crystal & system & functional & remark & Zr 3d5/2 core ionization energy (relative to the vacuum level of the surface with no adsorbate, calibrated using one experimental peak) [eV] \\
\hline
pristine monoclinic ZrO2(-111) & surface Zr atom (bonded to 6 O, and to F of the adsorbate; 1.2 Å below the adsorbate-free surface's top heavy atom) beside intact adsorbed CF4, adsorbed at a surface density of 0.75 × 10¹⁴ per cm² & PBEsol ΔSCF on r2SCAN+rVV10 geometries & its lab check passed, but had no case like this; its calibration, in a metal, may not carry over; less sure for a transition metal in a compound & 186.61 \\